Calculated properties

At the HSE06 hybrid DFT level, a V_As–S pair near the Al2O3/In0.5Ga0.5As(001) heterointerface, cation-terminated substrate (2.0 Å into the In0.5Ga0.5As from interface 1, the upper cation-terminated (001) face of In0.5Ga0.5As against Al2O3) (remark: one site in one model; includes a wider rearrangement of the stack; not checked against measurements) shows a binding energy (positive if bound) relative to a free S atom (charge +1 before and after) of 5.08 eV, a binding energy (positive if bound) relative to a free S atom (charge 0 before and after) of 4.38 eV, a binding energy (positive if bound) relative to a free S atom (charge -1 before and after) of 3.74 eV, a binding energy (positive if bound) relative to a free S atom (Fermi level at the VBM of In0.5Ga0.5As) of 5.08 eV, a binding energy (positive if bound) relative to a free S atom (Fermi level at mid-gap of In0.5Ga0.5As) of 5.08 eV and a binding energy (positive if bound) relative to a free S atom (Fermi level at the CBM of In0.5Ga0.5As) of 5.08 eV.
According to HISS, an O vacancy with added S near the interface of monoclinic HfO2(001) on amorphous SiO2 (0.2 Å into the monoclinic HfO2 from interface 1) (remark: one site in one model; the defect moves or rebonds away from this site; includes a wider rearrangement of the stack; not checked against measurements) has a binding energy (positive if bound) relative to a free S atom (charge +2 before and after) of 0.79 eV, a binding energy (positive if bound) relative to a free S atom (charge +1 before and after) of 4.33 eV and a binding energy (positive if bound) relative to a free S atom (Fermi level at the VBM of monoclinic HfO2) of 0.79 eV.
According to HISS, the N_2O≡Si• dangling bond with added S, near the Si4O5N2/Si(001) interface (4.1 Å into the amorphous Si4O5N2 from interface 1) (remark: one site in one model; the site was built around H, so may be tight; a lower structure may be missing; the passivant also bonds to other atoms; its rebonding leaves an atom further out short of a bond; not checked against measurements) has a binding energy (positive if bound) relative to a free S atom (charge +1 before and after) of 2.47 eV and a binding energy (positive if bound) relative to a free S atom (Fermi level at the VBM of Si) of 2.47 eV.
According to HSE06 hybrid DFT, an O vacancy with added S near the interface of amorphous SiO2 on amorphous InGaZnO4 (0.3 Å into the amorphous SiO2 from interface 1) (remark: one site in one model; a nearby site is lower; a lower state of another sort isn't counted; includes a wider rearrangement of the stack; its depth differs with its charge; not checked against measurements) has a binding energy (positive if bound) relative to a free S atom (charge +2 before and after) of 2.03 eV and a binding energy (positive if bound) relative to a free S atom (Fermi level at mid-gap of amorphous InGaZnO4) of 2.03 eV.